First-principles data

ScIn₂N₃ in Immm was studied in HSEsol, where its calculated smallest direct gap equals 2.438 eV.
The (110) face of BaSiF₆ (barium hexafluorosilicate) in Fm3̄m (thickness t = 12.1 Å) was studied in HISS+SOC, where its calculated smallest direct gap equals 8.044 eV.